Sr2CAs2ClBr (Cm), -0.5% uniaxial strain along [010] / HSE06 / computed Eg^dir: 1.986 eV / strain energy: 0.040 meV atom⁻¹ / σ (uniaxial, tension positive): -0.086 GPa